DFT results

With rSCAN, we obtain for ordered Sn0.5Ge0.5Se0.25Te0.75 (space group Pm, No. 6) (-2.25% uniaxial strain along [100]) a calculated electronic band gap of 0.23 eV.
Calculations on In2NiSn (space group P3m1, No. 156) with WC yield a calculated electronic band gap of 0.00 eV.
Calculations on Ge3SiO8 (space group Cmmm) (+1% biaxial strain in the (100) plane) with PBE0@PBE yield a calculated electronic band gap of 4.20 eV.
Calculations on Nb2O3Se (space group P3m1) (-1.5% biaxial strain in the (0001) plane) with DFT-LDA yield a calculated electronic band gap of 0.00 eV.